Calculated properties

Task: estimate the r²SCAN+U result for KCo(HCO2)3 (space group P6322).
Answer: ρ 2.13 g cm⁻³

Q: What does r2SCAN give for tetragonal SrCuAlSi₂ (space group I4̄m2)?
A: The ρ is 4.22 g cm⁻³.

Q: What does r2SCAN give for hexagonal SrY₄Si₃O₁₃ (space group P6₃)?
A: The ρ is 4.66 g cm⁻³.

Task: estimate the r²SCAN+rVV10 result for C6H4Cl2MnN2 (space group P21/c).
Answer: ρ 1.78 g cm⁻³